DFT results

Calculations on a (110)-oriented cubic FrRbMnF₆ surface (F4̄3m, No. 216) (9.4 Å film) with r2SCAN yield a largest spin moment on one atom of 2.569 μB.
Calculations on a (110)-oriented monoclinic In₂V₂O₇ surface (C2/m, No. 12) (5.1 Å film) with vdW-DF-cx yield a largest spin moment on one atom of 0.000 μB.
Calculations on rhombohedral Y₂MnSnO₆ (R3, No. 146) with rev-vdW-DF2+U yield a largest spin moment on one atom of 4.628 μB.
Calculations on a neutral Cr vacancy (site 3 of 3) in Cr5S8 (C2/m) (26-atom cell) with r2SCAN (remark: not the ground state) yield a largest spin moment on one atom of 2.868 μB.
With DD-r2SCANH, we obtain for S substituting for I in BaH4O2I2 (C2/c) (1 in 8) (remark: doubtful: the result may have an error that comes from the set-up or the analysis) a largest spin moment on one atom of 0.587 μB.
With MS0, we obtain for cubic LiErNiSn (F4̄3m, No. 216) a largest spin moment on one atom of 2.867 μB.
Calculations on Rb2Mn3Se4 (Ibam) with TM (remark: not the ground state) yield a largest spin moment on one atom of 4.350 μB.
With HSE06, we obtain for a (100)-oriented monoclinic BaCuCoF₆ surface (C2, No. 5) (8.4 Å film) (remark: doubtful) a largest spin moment on one atom of 2.759 μB.
With HISS, we obtain for W substituting for Bi in eulytite (bismuth orthosilicate) (1 in 8) (remark: doubtful: the result may have an error that comes from the set-up or the analysis) a largest spin moment on one atom of 1.644 μB.
Calculations on a (100)-oriented orthorhombic BaY₂NiO₅ surface (Immm, No. 71) (7.5 Å film) with HISS (remark: not the ground state) yield a largest spin moment on one atom of 1.731 μB.
With r2SCAN+rVV10, we obtain for Li2MnBr5 (Cm) a largest spin moment on one atom of 3.853 μB.
Calculations on YCuF6 (R-3) with PBEsol yield a largest spin moment on one atom of 1.158 μB.